DFT results

When ordered BaSe0.25Te0.75 in Cmmm, No. 65 is calculated with AM05, the hole mass (harmonic mean over directions) is 0.385 m_e, the shear modulus (Hill average) is 19.55 GPa, the Young's modulus (Hill average) is 49.03 GPa, the Poisson's ratio (Hill average) is 0.254, the longitudinal speed of sound in a polycrystal is 3.400 km/s and the transverse speed of sound in a polycrystal is 1.952 km/s.
We ran LDA on CsK2CdF5 (cesium potassium cadmium fluoride) in Immm, No. 71 (remark: doubtful) and found that its hole mass (harmonic mean over directions) is 1.898 m_e.
We ran PBEsol on MgCdZnSe3 in P3m1 and found that its hole mass (harmonic mean over directions) is 0.281 m_e, its shear modulus (Hill average) is 17.91 GPa, its Young's modulus (Hill average) is 48.31 GPa, its elastic constant C11 is 81.79 GPa and its elastic constant C12 is 40.54 GPa.
When ordered Cs0.5Rb0.5KPtTe2 in C2, No. 5 is calculated with r2SCAN (remark: doubtful), the hole mass (harmonic mean over directions) is 0.933 m_e.
We ran LDA on GaAl2PSb2 in Cm and found that its hole mass (harmonic mean over directions) is 0.160 m_e.
We ran AM05 on Cs2InBiI6 in R3 and found that its hole mass (harmonic mean over directions) is 0.059 m_e.
When Al2S2Se in I41md is calculated with WC, the hole mass (harmonic mean over directions) is 1.849 m_e.
When KCdFBr2 in P21/m, No. 11 is calculated with PBEsol (remark: doubtful), the hole mass (harmonic mean over directions) is 0.939 m_e.
We ran HISS on ordered NaNbSe1.5S0.5 in P3m1, No. 156 (remark: doubtful) and found that its hole mass (harmonic mean over directions) is 0.635 m_e.
We ran HSE06 on SrInBF6 in P1, No. 1 (remark: doubtful) and found that its hole mass (harmonic mean over directions) is 2.645 m_e.
We ran r2SCAN+D3(BJ) on a sheet of AcFBrI in R3m (1 layer) and found that its hole mass (harmonic mean over directions) is 0.727 m_e.
When a nanosheet of Ga3SeS2 in Cm, No. 8 (1 monolayer) is calculated with r2SCAN+D3(BJ) (remark: doubtful), the hole mass (harmonic mean over directions) is 5.319 m_e.